## ZrTiAs in #139
r²SCAN results
rms thermal displacement of Zr atoms parallel to c at 298 K: 0.060 Å
root-mean-square displacement of zirconium perpendicular to the c axis at 298 K: 0.063 Å
rms thermal displacement of Ti atoms parallel to c at 298 K: 0.060 Å
root-mean-square displacement of titanium perpendicular to the c axis at 298 K: 0.072 Å
rms thermal displacement of As atoms parallel to c at 298 K: 0.062 Å
root-mean-square displacement of arsenic perpendicular to the c axis at 298 K: 0.062 Å

## HoBi₂O₄Cl in #123
r²SCAN results
rms thermal displacement of Ho atoms parallel to c at 298 K: 0.087 Å
root-mean-square displacement of holmium perpendicular to the c axis at 298 K: 0.069 Å
rms thermal displacement of Bi atoms parallel to c at 298 K: 0.076 Å
root-mean-square displacement of bismuth perpendicular to the c axis at 298 K: 0.073 Å
rms thermal displacement of O atoms parallel to c at 298 K: 0.094 Å
root-mean-square displacement of oxygen perpendicular to the c axis at 298 K: 0.078 Å

## FeTh2Se5 in C2/c
r²SCAN results
√⟨u_a²⟩ of Se at 298 K: 0.090 Å
root-mean-square displacement of selenium atoms along b at 298 K: 0.098 Å
rms thermal displacement of Se atoms parallel to c at 298 K: 0.094 Å

## La3CuGeS7 in P63
r²SCAN results
rms thermal displacement of La atoms parallel to c at 298 K: 0.091 Å
root-mean-square displacement of lanthanum perpendicular to the c axis at 298 K: 0.084 Å
rms thermal displacement of Cu atoms parallel to c at 298 K: 0.140 Å
root-mean-square displacement of copper perpendicular to the c axis at 298 K: 0.093 Å
rms thermal displacement of Ge atoms parallel to c at 298 K: 0.077 Å
root-mean-square displacement of germanium perpendicular to the c axis at 298 K: 0.089 Å

## CsHoCdTe3 in Cmcm
r²SCAN+rVV10 results
√⟨u_a²⟩ of Cd at 298 K: 0.127 Å
root-mean-square displacement of cadmium atoms along b at 298 K: 0.153 Å
rms thermal displacement of Cd atoms parallel to c at 298 K: 0.116 Å
√⟨u_a²⟩ of Te at 298 K: 0.114 Å
root-mean-square displacement of tellurium atoms along b at 298 K: 0.125 Å
rms thermal displacement of Te atoms parallel to c at 298 K: 0.113 Å

## VCr2C in Cmcm
r²SCAN results
√⟨u_a²⟩ of C at 298 K: 0.058 Å
root-mean-square displacement of carbon atoms along b at 298 K: 0.078 Å
rms thermal displacement of C atoms parallel to c at 298 K: 0.063 Å

## Co2FeO4 in Imma
r²SCAN+U results
√⟨u_a²⟩ of O at 298 K: 0.067 Å
root-mean-square displacement of oxygen atoms along b at 298 K: 0.070 Å
rms thermal displacement of O atoms parallel to c at 298 K: 0.068 Å

## Y₃ONSe₂ in #12
r²SCAN results
√⟨u_a²⟩ of N at 298 K: 0.075 Å
root-mean-square displacement of nitrogen atoms along b at 298 K: 0.076 Å
rms thermal displacement of N atoms parallel to c at 298 K: 0.084 Å
√⟨u_a²⟩ of Se at 298 K: 0.106 Å
root-mean-square displacement of selenium atoms along b at 298 K: 0.078 Å
rms thermal displacement of Se atoms parallel to c at 298 K: 0.088 Å

## Li₅ReN₄ in #59
r²SCAN results
√⟨u_a²⟩ of N at 298 K: 0.082 Å
root-mean-square displacement of nitrogen atoms along b at 298 K: 0.083 Å
rms thermal displacement of N atoms parallel to c at 298 K: 0.082 Å

## Pr₂Mn₂O₃Se₂ in #139
r²SCAN results
rms thermal displacement of Se atoms parallel to c at 298 K: 0.088 Å
root-mean-square displacement of selenium perpendicular to the c axis at 298 K: 0.102 Å

## Ba₆AsP₃ in #146
r²SCAN+rVV10 results
rms thermal displacement of Ba atoms parallel to c at 298 K: 0.166 Å
root-mean-square displacement of barium perpendicular to the c axis at 298 K: 0.154 Å
rms thermal displacement of As atoms parallel to c at 298 K: 0.167 Å
root-mean-square displacement of arsenic perpendicular to the c axis at 298 K: 0.152 Å
rms thermal displacement of P atoms parallel to c at 298 K: 0.157 Å
root-mean-square displacement of phosphorus perpendicular to the c axis at 298 K: 0.143 Å

## K₂PtF₆ (potassium hexafluoroplatinate) in #164
r²SCAN results
rms thermal displacement of K atoms parallel to c at 298 K: 0.142 Å
root-mean-square displacement of potassium perpendicular to the c axis at 298 K: 0.135 Å
rms thermal displacement of Pt atoms parallel to c at 298 K: 0.112 Å
root-mean-square displacement of platinum perpendicular to the c axis at 298 K: 0.095 Å
rms thermal displacement of F atoms parallel to c at 298 K: 0.148 Å
root-mean-square displacement of fluorine perpendicular to the c axis at 298 K: 0.142 Å